DFT results

[PBEsol] Au1 Ta5 (space group #12): density of electronic states g(E) within roughly 0.2 eV on either side of the Fermi level = 0.791 states/eV per atom
[r²SCAN] Co5 Cu2 (space group #12): calculated bandgap energy = 0.00 eV